According to r²SCAN, Sn2Si5Ge7 (Imm2, #44) (Imm2 ordered phase, 43% dissimilar pairs) has a D_calc of 4.532 g/cc, a mean nearest-neighbour distance of 2.433 Å, an a-axis length of 4.031 Å, a b lattice parameter of 28.23 Å and a length of lattice vector c of 5.707 Å.